Simulation summary

According to RPBE//rev-vdW-DF2, c-[C(CHC)CHCHCHCHCH]* + O* → c-[C(CC)CHCHCHCHCH]* + OH* on Ru(10-15) (remark: not checked against measurements) has a surface reaction energy ΔE, each adsorbate in its own cell of 0.51 eV.